Task: estimate the r2SCAN result for the Hf-Nb-Ni compound HfNbNi6 (space group P-6m2).
Answer: mean Hf Bader volume 11.8 Å³, mean Nb Bader volume 12.6 Å³ and mean Ni Bader volume 12.3 Å³

Task: estimate the r2SCAN result for the V-Ru-Zn compound V5Ru6Zn (space group Immm).
Answer: mean V Bader volume 9.2 Å³, mean Ru Bader volume 17.2 Å³ and mean Zn Bader volume 10.7 Å³

Task: estimate the r2SCAN result for the La-Co-Sn compound La12Co6Sn (space group Im-3).
Answer: mean La Bader volume 28.2 Å³, mean Co Bader volume 22.6 Å³ and mean Sn Bader volume 48.3 Å³

Task: estimate the r2SCAN+rVV10 result for Cs2TcI5Br (space group I4mm).
Answer: mean Cs Bader volume 38.3 Å³, mean Tc Bader volume 15.6 Å³, mean I Bader volume 45.6 Å³ and mean Br Bader volume 38.9 Å³

Task: estimate the r2SCAN result for MgAu2Sb (magnesium gold antimonide) (space group P4/mmm).
Answer: mean Mg Bader volume 6.0 Å³, mean Au Bader volume 25.0 Å³ and mean Sb Bader volume 23.8 Å³

Q: What does r2SCAN give for Rh4Ga3Si (rhodium gallium silicide) (space group I4/mmm)?
A: The mean Rh Bader volume is 16.0 Å³, the mean Ga Bader volume is 10.9 Å³ and the mean Si Bader volume is 10.4 Å³.

Q: What does r2SCAN give for the Ba-Rh-Au compound Ba14Rh3Au6 (space group Cm)?
A: The mean Ba Bader volume is 34.4 Å³, the mean Rh Bader volume is 41.4 Å³ and the mean Au Bader volume is 46.9 Å³.

Task: estimate the r2SCAN+rVV10 result for Hf2BCl2 (space group R-3m).
Answer: mean Hf Bader volume 12.8 Å³, mean B Bader volume 16.1 Å³ and mean Cl Bader volume 25.6 Å³

Task: estimate the r2SCAN result for the Sc-Mg-Pt-Cu compound ScMgPtCu (space group F-43m).
Answer: mean Sc Bader volume 10.4 Å³, mean Mg Bader volume 5.6 Å³, mean Pt Bader volume 30.2 Å³ and mean Cu Bader volume 19.2 Å³

Task: estimate the r2SCAN+rVV10 result for C15H12FN3O (space group P21).
Answer: mean C Bader volume 9.9 Å³, mean H Bader volume 6.0 Å³, mean O Bader volume 19.8 Å³, mean N Bader volume 13.0 Å³ and mean F Bader volume 15.3 Å³

Q: What does r2SCAN give for zirconium titanate (ZrTiO4) (space group P21/c)?
A: The mean Zr Bader volume is 10.0 Å³, the mean Ti Bader volume is 6.9 Å³ and the mean O Bader volume is 13.1 Å³.

Task: estimate the r2SCAN+rVV10 result for Ca3PbBr6Cl2 (space group C2/m).
Answer: mean Ca Bader volume 13.8 Å³, mean Pb Bader volume 24.5 Å³, mean Br Bader volume 40.0 Å³ and mean Cl Bader volume 35.6 Å³

Task: estimate the r2SCAN+rVV10 result for K4MgBr6 (space group R-3c).
Answer: mean K Bader volume 21.6 Å³, mean Mg Bader volume 6.0 Å³ and mean Br Bader volume 41.3 Å³

Task: estimate the r2SCAN result for BaYAuSi3 (barium yttrium gold silicide) (space group Fmmm).
Answer: mean Ba Bader volume 24.4 Å³, mean Y Bader volume 17.8 Å³, mean Au Bader volume 28.3 Å³ and mean Si Bader volume 22.3 Å³

Q: What does r2SCAN give for Sr2CoGaN (strontium cobalt gallium nitride) (space group P4/mmm)?
A: The mean Sr Bader volume is 19.4 Å³, the mean Co Bader volume is 19.4 Å³, the mean Ga Bader volume is 35.2 Å³ and the mean N Bader volume is 15.2 Å³.

Q: What does r2SCAN+rVV10 give for the Ba-Rh-Bi compound Ba3Rh2Bi4 (space group C2/m)?
A: The mean Ba Bader volume is 28.8 Å³, the mean Rh Bader volume is 23.1 Å³ and the mean Bi Bader volume is 37.3 Å³.

Q: What does r2SCAN give for the Zr-Nb-Ru compound Zr2NbRu (space group P4/mmm)?
A: The mean Zr Bader volume is 14.9 Å³, the mean Nb Bader volume is 23.0 Å³ and the mean Ru Bader volume is 22.5 Å³.

Task: estimate the r2SCAN result for Ru2Ge (ruthenium germanide) (space group Pnma).
Answer: mean Ru Bader volume 14.7 Å³ and mean Ge Bader volume 11.9 Å³

Q: What does r2SCAN give for the Cu-Au-Zn compound Cu4AuZn (space group P6/mmm)?
A: The mean Cu Bader volume is 11.8 Å³, the mean Au Bader volume is 18.6 Å³ and the mean Zn Bader volume is 11.6 Å³.

Task: estimate the r2SCAN result for Na2SrV4O12 (sodium strontium vanadium oxide) (space group P4/nbm).
Answer: mean Na Bader volume 8.9 Å³, mean Sr Bader volume 16.3 Å³, mean V Bader volume 7.6 Å³ and mean O Bader volume 17.4 Å³

Task: estimate the r2SCAN result for Mg2Pt9Ge (magnesium platinum germanide) (space group P4/mmm).
Answer: mean Mg Bader volume 4.9 Å³, mean Pt Bader volume 17.8 Å³ and mean Ge Bader volume 11.9 Å³

Q: What does r2SCAN+rVV10 give for Nb2SiTe4 (space group P2/m)?
A: The mean Nb Bader volume is 14.7 Å³, the mean Si Bader volume is 15.6 Å³ and the mean Te Bader volume is 34.0 Å³.

Task: estimate the r2SCAN+rVV10 result for BaAu4As2 (barium gold arsenide) (space group C2/m).
Answer: mean Ba Bader volume 26.7 Å³, mean Au Bader volume 24.2 Å³ and mean As Bader volume 22.0 Å³

Q: What does r2SCAN give for LaNiRhSnSb (space group P4/nmm)?
A: The mean La Bader volume is 22.2 Å³, the mean Ni Bader volume is 15.7 Å³, the mean Rh Bader volume is 21.5 Å³, the mean Sn Bader volume is 21.9 Å³ and the mean Sb Bader volume is 23.5 Å³.

Task: estimate the r2SCAN+rVV10 result for FrKTe2 (francium potassium telluride) (space group P-62m).
Answer: mean Fr Bader volume 46.4 Å³, mean K Bader volume 25.9 Å³ and mean Te Bader volume 57.0 Å³

Task: estimate the r2SCAN result for the Pd-Au-Ga compound Pd8AuGa2 (space group C2/m).
Answer: mean Pd Bader volume 15.6 Å³, mean Au Bader volume 17.9 Å³ and mean Ga Bader volume 11.2 Å³

Q: What does r2SCAN give for the Rh-Ir-Pt compound Rh14IrPt (space group Amm2)?
A: The mean Rh Bader volume is 13.7 Å³, the mean Ir Bader volume is 15.2 Å³ and the mean Pt Bader volume is 15.4 Å³.

Task: estimate the r2SCAN result for Na2HgO2 (sodium mercury oxide) (space group I4/mmm).
Answer: mean Na Bader volume 8.4 Å³, mean Hg Bader volume 25.5 Å³ and mean O Bader volume 17.0 Å³

Q: What does r2SCAN+rVV10 give for Cs2LiGdI6 (cesium lithium gadolinium iodide) (space group Fm-3m)?
A: The mean Cs Bader volume is 42.7 Å³, the mean Li Bader volume is 4.1 Å³, the mean Gd Bader volume is 17.8 Å³ and the mean I Bader volume is 52.3 Å³.

Q: What does r2SCAN+U+rVV10 give for copper(II) perrhenate (CuRe2O8) (space group P-1)?
A: The mean Cu Bader volume is 8.7 Å³, the mean Re Bader volume is 11.7 Å³ and the mean O Bader volume is 16.1 Å³.

Q: What does r2SCAN give for the Zr-Ag-Zn compound ZrAgZn2 (space group Cmcm)?
A: The mean Zr Bader volume is 16.1 Å³, the mean Ag Bader volume is 20.4 Å³ and the mean Zn Bader volume is 15.8 Å³.

Q: What does r2SCAN give for SrPt2As2 (space group P4/nmm)?
A: The mean Sr Bader volume is 17.7 Å³, the mean Pt Bader volume is 22.7 Å³ and the mean As Bader volume is 18.6 Å³.